{"formula": "Y2Rh3PdIn2", "sg": "P3m1", "xc": "optB86b-vdW", "near-Fermi-level density of states (DOS, window half-width ≈ 0.4 eV) [states/eV per atom]": 0.627}
{"formula": "Zr3TiB2", "sg": "Cm", "xc": "SevenNet-l3i5 (machine-learned potential)", "ΔH_f [eV per atom]": -0.44}